Calculated properties

r2SCAN gives SmCoGa2 (space group Cmmm, orthorhombic) a mean atomic volume of 18.6 Å3/atom.
r2SCAN predicts that AgSc5S8 (space group C2/m, monoclinic) has a mean atomic volume of 20.7 Å3/atom.